Mo self-diffusion in bulk Mo by DFT-PBEsol (remark: the same calculation in r2SCAN missed its lab check) => formation energy of the Mo vacancy 2.98 eV, formation energy of the Mo self-interstitial 7.82 eV